| compound | space group | case | method | remark | result |
|---|---|---|---|---|---|
| Hf2GeN | P6_3/mmc | (11-20) facet, film 8.0 angstroms in thickness | BEEF-vdW | doubtful: it includes the strain energy of another functional's geometry | surface energy γ 1.72 J/m^2 |
| MoBiF6 | R-3 | - | HISS | - | magnetic moment 0.38 μB/atom |
| In7GaSe6S2 | P3m1 | neutral S self-interstitial, periodic cell with 48 atoms | r2SCANh | - | calculated widest DOS gap near the Fermi level EF 1.513 eV; calculated energy gap between occupied and unoccupied states 1.513 eV |
| Ti2CuH2 | I4/mmm | - | optB88-vdW | doubtful: it includes the strain energy of another functional's geometry | ΔEf -0.33 eV/atom |
| InGaPSb | Cm | neutral Ga monovacancy (next to 3 P and 1 Sb), 36-atom cell, μi = μi(pure element) | DFT (LDA) | doubtful: it includes the strain energy of another functional's geometry | E_form 3.15 eV |
| BeAg2GeSe4 | I-4 | Se-site Bi, 1 in every 16 substituted | PBEsol+D3(BJ) | - | net spin magnetic moment per cell 0.960 Bohr magnetons; maximum local spin moment 0.186 Bohr magnetons |
| Pt3In | P63/mmc | (0001) surface, 9.2 Å film | DFT-r2SCAN | - | work function Φ 5.16 eV |
| 4Hb-tantalum(IV) sulfide | - | - | OFR2 | - | density of states within about 0.4 eV of the Fermi energy 0.524 states/eV per atom |
| Zn4SSe2Te | Amm2 | neutral Te-on-Zn antisite (next to 2 S and 2 Se), 32-atom cell | DFT-r2SCAN | - | calculated energy gap between occupied and unoccupied states 0.354 eV |
| Sr2CoAuN | P4/mmm | Ga substituting for Au, 1 in 6 | BEEF-vdW | - | density of states within about 0.4 eV of the Fermi energy 0.484 states/eV per atom |
| Ir2NiGa | Fm-3m | Ir-site Ru, 1 in every 16 substituted | AM05 | - | density of states within about 0.4 eV of the Fermi energy 1.080 states/eV per atom; spin polarisation of the electronic states near the Fermi level -14.74 %; net spin magnetic moment per cell 10.59 Bohr magnetons; maximum local spin moment 0.676 Bohr magnetons |
| Nb2Ru | Fmmm | - | DFT-HSE06 | - | K0 239 GPa |
| Ti2SbTe2 | R-3m | two-dimensional structure, thickness of 2 layers | r2SCAN+D3(BJ) | - | density of states within about 0.2 eV of the Fermi energy 0.595 states/eV per atom |
| In2GaP2As | Cm | - | DFT-HSE06 | - | volume 24.7 Å^3/atom |
| Y2HfPt3Si4 | P-4m2 | Pt-site Au (8-fold site), 1 in every 9 substituted | DFT-PBEsol | doubtful: it relaxed to a cell whose proportions differ from the given one's by over 8% | substitution energy E_sub 1.03 eV |
| Mg4ZrNb3N8 | R-3m | neutral Zr-on-Mg antisite defect (site 1 of 2), 32-atom cell, μi = μi(pure element) | SCAN | doubtful: it includes the strain energy of another functional's geometry | E_form -1.41 eV |